| compound | space group | method | remark | electron effective mass [m_e] |
|---|---|---|---|---|
| silver lithium tantalum oxide AgLiTa2O6 | Cmmm | GGA-PBE | - | 0.43 |
| ZrSi5N8 | I-4 | r²SCAN | doubtful | 1.13 |
| smithsonite (ZnCO3) | R-3c | GGA-PBEsol | - | 0.67 |
| titanium tungsten oxide TiWO5 | Pmc21 | DFT-LDA | - | 1.03 |